TiRuNiZn (Pmmm) was studied in HSE06 (remark: doubtful: it includes the strain energy of another functional's geometry), where its formation energy equals -0.51 eV per atom.